First-principles data

Calculations on the reaction CF3C2H4SH → C3H4F3S* + H* (by S-H scission) on amorphous HfO2 film surface with an areal OH density of 6.7/nm² (A = 1.19 nm², P = 10 Pa) with transition-state theory on rev-vdW-DF2//r2SCAN+rVV10 (remark: this method missed its lab check on sticking probabilities; one patch of a glass that a learned potential made; the product can fall back, so it assumes a further step that takes 1 s; the product is barely a minimum; with estimated vibrations) yield a log10(r_net / s⁻¹) per site at 150 °C, competing reactions neglected of -5.0, a log10(r_net / s⁻¹) per site at 250 °C, competing reactions neglected of -6.7, a log10(r_net / s⁻¹) per site at 350 °C, competing reactions neglected of -7.9 and a log10(r_net / s⁻¹) per site at 450 °C, competing reactions neglected of -8.7. With transition-state theory on rev-vdW-DF2//r2SCAN+rVV10, we obtain for the reaction OH* + EtSH → SEt* + H2O (EtSH = ethanethiol) on methylated amorphous SiO2 (a model of SiOCH), with 2.8 Si-CH3 and 1.4 OH per nm² (1.45 nm² cell, gas at 10 Pa) (remark: this method missed its lab check on sticking probabilities; one patch of a glass that a learned potential made; the slab may have a lower form; with estimated vibrations) a log10(r_net / s⁻¹) per site at 150 °C, competing reactions neglected of -12.7, a log10(r_net / s⁻¹) per site at 250 °C, competing reactions neglected of -10.3, a log10(r_net / s⁻¹) per site at 350 °C, competing reactions neglected of -8.7 and a log10(r_net / s⁻¹) per site at 450 °C, competing reactions neglected of -7.5. With transition-state theory on HSE06-D3(BJ)//r2SCAN+rVV10, we obtain for the reaction Mo(CO)6 → Mo(CO)5* + CO at a full inhibitor layer of bis(dimethylamino)dimethylsilane (bound by SiMe2(NMe2)2 + H* → SiC4H12N* + C2H7N; 1.8 per nm²) on amorphous Al2O3 film surface with an areal OH density of 7.2/nm² (A = 1.11 nm², P = 10 Pa) (remark: not checked against measurements; one patch of a glass that a learned potential made; the slab has a lower form; with estimated vibrations) a log10(r_net / s⁻¹) per site at 150 °C, competing reactions neglected of -13.4, a log10(r_net / s⁻¹) per site at 250 °C, competing reactions neglected of -11.0 and a log10(r_net / s⁻¹) per site at 350 °C, competing reactions neglected of -9.4. With transition-state theory on HSE06-D3(BJ)//r2SCAN+rVV10, we obtain for the reaction N-H* + Ru(EtCp)2 → N-Ru(EtCp)* + EtCpH (Ru(EtCp)2 = bis(ethylcyclopentadienyl)ruthenium) at a full inhibitor layer of acetylacetone (enol) (bound by Hacac + NH2* → C5H7O2* + NH3; 3.4 per nm²), less one molecule per cell, on amorphous Si3N4 with 4.3 NH2 and 4.3 NH per nm² (1.16 nm² cell, gas at 10 Pa) (remark: not checked against measurements; its edge-sharing tetrahedra may be unusually reactive; one patch of a glass that a learned potential made; the slab has a lower form; with estimated vibrations) a log10(r_net / s⁻¹) per site at 150 °C, competing reactions neglected of -34.9, a log10(r_net / s⁻¹) per site at 250 °C, competing reactions neglected of -28.5 and a log10(r_net / s⁻¹) per site at 350 °C, competing reactions neglected of -24.1. Calculations on the reaction Zr(NMe2)4 → Zr(NMe2)3* + NMe2* (Zr(NMe2)4 = tetrakis(dimethylamido)zirconium) at a full inhibitor layer of acetylacetone (enol) (bound by Hacac → C5H7O2* + ½ H2; 2.7 per nm²) on bare (111) face of copper (A = 1.48 nm², P = 10 Pa) with transition-state theory on r2SCAN+rVV10 (remark: not checked against measurements; a higher saddle may lie on the way; a product has no bond to the surface, and might desorb; from a constrained structure, not a true saddle; includes a rearrangement of the surface; the inhibitors move aside, over an unknown barrier; with estimated vibrations) yield a log10(r_net / s⁻¹) per site at 150 °C, competing reactions neglected of -10.9, a log10(r_net / s⁻¹) per site at 250 °C, competing reactions neglected of -9.9 and a log10(r_net / s⁻¹) per site at 350 °C, competing reactions neglected of -9.3. With transition-state theory on r2SCAN+rVV10, we obtain for the reaction MoCl5 → MoCl4* + Cl* at a full inhibitor layer of hexanethiol (bound by HexSH → C6H13S* + ½ H2; 5.6 per nm²) on clean (100) surface of TiN (A = 1.78 nm², P = 10 Pa) (remark: not checked against measurements; from a constrained structure, not a true saddle; other bonds change too; the adsorbed precursor is ionized, so this holds only at about one per cell; the inhibitors move aside, over an unknown barrier; the product can fall back, so it assumes a further step that takes 1 s; the top may be a constrained point on the way into the layer; with estimated vibrations) a log10(r_net / s⁻¹) per site at 250 °C, competing reactions neglected of -21.7, a log10(r_net / s⁻¹) per site at 400 °C, competing reactions neglected of -17.1 and a log10(r_net / s⁻¹) per site at 550 °C, competing reactions neglected of -15.1. Calculations on the reaction [C4H9S]* + MoO2Cl2 → Cl* + [C4H9S]MoO2Cl at a full inhibitor layer of butanethiol (bound by BuSH + OH* → C4H9S* + H2O; 4.1 per nm²), less one molecule per cell, on amorphous MoO3, OH coverage 4.1 nm⁻² (native MoOx model) (A = 1.46 nm², P = 10 Pa) with transition-state theory on r2SCAN+rVV10 (remark: not checked against measurements; from a constrained structure, not a true saddle; in the adsorbed product the ligand only bridges to the surface; its electronic state is in doubt; one patch of a glass that a learned potential made; with estimated vibrations) yield a log10(r_net / s⁻¹) per site at 250 °C, competing reactions neglected of -2.6, a log10(r_net / s⁻¹) per site at 400 °C, competing reactions neglected of -2.0 and a log10(r_net / s⁻¹) per site at 550 °C, competing reactions neglected of -1.6. With transition-state theory on rev-vdW-DF2//r2SCAN+rVV10, we obtain for the reaction BuPO3H2 → O2P(OH)Bu* + H* (by O-H scission; BuPO3H2 = butylphosphonic acid) on bare (110) face of molybdenum (A = 1.12 nm², P = 10 Pa) (remark: this method missed its lab check on sticking probabilities) a log10(r_net / s⁻¹) per site at 150 °C, competing reactions neglected of 4.3, a log10(r_net / s⁻¹) per site at 250 °C, competing reactions neglected of 4.3, a log10(r_net / s⁻¹) per site at 350 °C, competing reactions neglected of 4.3 and a log10(r_net / s⁻¹) per site at 450 °C, competing reactions neglected of 4.2. Calculations on the reaction [C2H3O2]* + Zr(NMe2)4 → NMe2* + [C2H3O2]Zr(NMe2)3* (Zr(NMe2)4 = tetrakis(dimethylamido)zirconium) at a full inhibitor layer of acetic acid (bound by AcOH → C2H3O2* + ½ H2; 7.4 per nm²) on bare (110) face of tungsten (A = 1.48 nm², P = 10 Pa) with transition-state theory on rev-vdW-DF2//r2SCAN+rVV10 (remark: not checked against measurements; from a constrained structure, not a true saddle; the final products' energy is unknown; with estimated vibrations) yield a log10(r_net / s⁻¹) per site at 150 °C, competing reactions neglected of -90.0, a log10(r_net / s⁻¹) per site at 250 °C, competing reactions neglected of -74.2 and a log10(r_net / s⁻¹) per site at 350 °C, competing reactions neglected of -63.4. With transition-state theory on optB88-vdW//r2SCAN+rVV10, we obtain for the reaction MoO2Cl2 → MoOCl2* + O* on Ru(0001)-(2×2)-O (0.25 ML, hcp sites) (A = 1.01 nm², P = 10 Pa) (remark: r2SCAN+rVV10 missed its lab check on sticking probabilities; a higher saddle may lie on the way; the product can fall back, so it assumes a further step that takes 1 s; with estimated vibrations) a log10(r_net / s⁻¹) per site at 150 °C, competing reactions neglected of -5.2, a log10(r_net / s⁻¹) per site at 250 °C, competing reactions neglected of -4.2, a log10(r_net / s⁻¹) per site at 350 °C, competing reactions neglected of -3.4 and a log10(r_net / s⁻¹) per site at 450 °C, competing reactions neglected of -3.3. With transition-state theory on r2SCAN+rVV10, we obtain for the reaction [C2H3O2]* + Ru(tmm)(CO)3 → [C2H3O2]Ru(tmm)(CO)2* + CO (Ru(tmm)(CO)3 = tricarbonyl(trimethylenemethane)ruthenium) at a full inhibitor layer of acetic acid (bound by AcOH + OH* → C2H3O2* + H2O; 5.7 per nm²) on wurtzite-structure (B4) CoO(0001) with 5.7 bridging OH per nm², standing in for the native oxide of cobalt (A = 1.40 nm², P = 10 Pa) (remark: not checked against measurements; an unconfirmed saddle; with estimated vibrations) a log10(r_net / s⁻¹) per site at 150 °C, competing reactions neglected of -22.5, a log10(r_net / s⁻¹) per site at 250 °C, competing reactions neglected of -18.3 and a log10(r_net / s⁻¹) per site at 350 °C, competing reactions neglected of -15.5. With transition-state theory on rev-vdW-DF2//r2SCAN+rVV10, we obtain for the reaction Mo(CO)6 → Mo(CO)5* + CO* on bare (111) face of platinum (A = 1.07 nm², P = 10 Pa) (remark: this method missed its lab check on sticking probabilities; a lower, reacted state exists; its electronic state is in doubt) a log10(r_net / s⁻¹) per site at 150 °C, competing reactions neglected of 4.2, a log10(r_net / s⁻¹) per site at 250 °C, competing reactions neglected of 4.2, a log10(r_net / s⁻¹) per site at 350 °C, competing reactions neglected of 4.1 and a log10(r_net / s⁻¹) per site at 450 °C, competing reactions neglected of 4.1.